First-principles data

When ordered AlTe0.5Se0.25S0.25 (space group R3m, rhombohedral) is calculated with r²SCAN+rVV10, the directionally averaged hole effective mass (harmonic mean) is 0.465 m_e.